Simulation summary

YScAl<sub>2</sub>N<sub>4</sub> in R-3m
functional: PBE
remark: doubtful: the gap is so narrow that the bands may be inverted
CBM effective mass: 0.31 m₀

Pd<sub>2</sub>TeSe<sub>3</sub> in Pc
functional: optB86b-vdW
DOS near E<sub>F</sub> (about ±0.4 eV): 0.580 states/eV per atom

WSn<sub>2</sub>S<sub>3</sub>Se<sub>3</sub> in P3m1
functional: rev-vdW-DF2
DOS near E<sub>F</sub> (about ±0.2 eV): 0.222 states/eV per atom

In<sub>3</sub>Na<sub>5</sub>O<sub>4</sub> in Pmm2, -1% [010] uniaxial strain
functional: PBE
cell volume per atom: 18.7 A^3/atom